Computed values

Compound  Space group  Case  Method  Remark  Ionization potential [eV]
SrGeSe3  C2/m  (001) surface, 4.7 Å film  MS-B86bl  -  5.49
PdSeO3  -  sheet  r²SCAN  -  5.11
Al1 Cl6 Fr2 Na1  No. 225  (110) surface, film thickness 7.3 Å  sX-LDA  -  7.44
O4 Se1 Sr1  No. 63  (100) surface, film thickness 11.2 Å  r²SCAN  -  7.83
CaAl2Te4  I422  (100) surface, 16.0 Å film  LDA  -  5.82
ordered PtS0.5Se1.5  No. 8  two-dimensional crystal, layer count 1  r²SCAN  doubtful  6.15
Ga2 N7 Sc5  No. 12  (100) surface, film thickness 9.8 Å  r²SCAN  -  5.09
CdZnS2  Pmn21  (110) surface, 6.8 Å film  rev-vdW-DF2  -  6.01